Crystal; Space group; System; Theory; Remark; Result
NbTa2W3; Cmm2; -; r²SCAN; -; "mean density of states in a window of roughly ±0.2 eV centred on EF 0.720 states/eV per atom; unscreened plasma energy averaged over polarisation directions 6.722 eV; product of resistivity and electron mean free path, averaged over directions 7.580 10⁻¹⁶ Ω m²"
monoclinic V4CrFe3; C2; -; MACE-MPA-0 (machine-learned potential); -; ΘD (elastic) 464.2 K
trigonal B2Al4N3As3; P3m1; -; r2SCAN+rVV10+SOC; -; mean density of states in a window of roughly ±0.4 eV centred on EF 0.179 states/eV per atom
monoclinic AgGa2S3I; Cm; -; r²SCAN; doubtful; hole effective mass (harmonic mean over directions) 1.127 m0
hexagonal Be3N2; P63/mmc; +1.2% (0001) biaxial strain; TM; -; "E_strain 3.328 meV per atom; average in-plane normal stress (+ tensile, − compressive) 6.682 GPa"
MgPdO3; P6322; -; GGA-PBEsol; -; "C13 63.65 GPa; C33 362.1 GPa; C44 32.47 GPa; Poisson's ratio (Hill) 0.317; polycrystalline P-wave velocity 5.928 km s⁻¹; transverse sound velocity vt of the polycrystalline aggregate 3.068 km s⁻¹"
monoclinic Sr2PdPtSb2; Pc; -; r²SCAN; -; mean density of states in a window of roughly ±0.4 eV centred on EF 0.408 states/eV per atom
tetragonal MgCu2SnTe4; I-42m; -; r²SCAN; -; "lattice parameter a 6.231 Å; c 12.36 Å; density 5.402 g/cc; mean NN distance 2.641 Å"